First-principles data

DD-PBE0 on HSE06 geometries run on zinc-blende GaAs in F-43m, As on Ga's site next to a vacancy of Ga, charge -2, spin 1/2, about Cs symmetry finished: total spin population on the As atoms = 0.81 electrons, total spin population on the Ga atoms = 0.19 electrons